First-principles data

DD-RSH-CAM predicts that Zn on the W site in wurtzite-derived Zn3WN4 has a (3−/4−) charge transition level above the VBM of 3.17 eV and a (3−/4−) charge transition level below the CBM of 1.04 eV.
HSE06 hybrid DFT predicts that Cu on the In site in CuInSiS4 (I-4) (remark: further charges may be stable) has a (0/−) charge transition level above the VBM of 0.53 eV, a (0/−) charge transition level below the CBM of 2.19 eV, a (−/2−) charge transition level above the VBM of 1.58 eV and a (−/2−) charge transition level below the CBM of 1.14 eV.
HSE06 hybrid DFT gives Al on Ge's site in Ba2GeSb4S10 (P42/mbc) a (+/0) charge transition level above the VBM of 0.00 eV, a (+/0) charge transition level below the CBM of 1.85 eV, a (0/−) charge transition level above the VBM of 0.03 eV and a (0/−) charge transition level below the CBM of 1.83 eV.
HSE06 hybrid DFT gives S on the Sb site in kermesite (Sb2OS2) (atomic position 2i: 0.01, 0.16, 0.13) a (+/−) charge transition level above the VBM of 1.68 eV and a (+/−) charge transition level below the CBM of 0.28 eV.
r2SCAN with HSE06 band edges predicts that vanadium on the Zn site in Zn2VN3 (Cmc21) (remark: further charges may be stable) has a (3+/2+) charge transition level above the VBM of 1.09 eV, a (3+/2+) charge transition level below the CBM of 1.26 eV, a (2+/+) charge transition level above the VBM of 1.44 eV and a (2+/+) charge transition level below the CBM of 0.90 eV.
HSE06 hybrid DFT predicts that a Mg interstitial in Mg2ZnS3 (Cc) (remark: further charges may be stable) has a (2+/0) charge transition level above the VBM of 3.00 eV and a (2+/0) charge transition level below the CBM of 1.10 eV.
HSE06 hybrid DFT gives Tm substituting for Ag in chalcopyrite AgGaSe2 (remark: further charges may be stable; 4f levels left out) a (2+/+) charge transition level above the VBM of 1.34 eV, a (2+/+) charge transition level below the CBM of 0.06 eV, a (+/0) charge transition level above the VBM of 1.39 eV and a (+/0) charge transition level below the CBM of 0.01 eV.
r2SCAN+rVV10 with HSE06 band edges predicts that Sr vacancy in SrCaMgSbAs (Cmc21) (remark: further charges may be stable) has a (2+/−) charge transition level above the VBM of 0.10 eV, a (2+/−) charge transition level below the CBM of 1.46 eV, a (−/2−) charge transition level above the VBM of 0.21 eV and a (−/2−) charge transition level below the CBM of 1.35 eV.
r2SCAN+rVV10 with HSE06 band edges gives Cu vacancy in Cu2In2Te3S (C2) a (0/−) charge transition level above the VBM of 0.03 eV and a (0/−) charge transition level below the CBM of 0.96 eV.
r2SCAN with HSE06 band edges predicts that Li substituting for Sr in Sr6TiO8 (Fm-3m) has a (0/−) charge transition level above the VBM of 1.10 eV and a (0/−) charge transition level below the CBM of 3.64 eV.
HSE06 hybrid DFT gives F substituting for O in C13H20N2O (P-1) a (+/0) charge transition level above the VBM of 1.90 eV, a (+/0) charge transition level below the CBM of 3.38 eV, a (0/−) charge transition level above the VBM of 3.57 eV and a (0/−) charge transition level below the CBM of 1.71 eV.
HSE06 hybrid DFT gives F substituting for O in KNa2YSi6O15 (Imma) (16j site at (0.19, 0.09, 0.08)) a (+/−) charge transition level above the VBM of 5.30 eV and a (+/−) charge transition level below the CBM of 1.41 eV.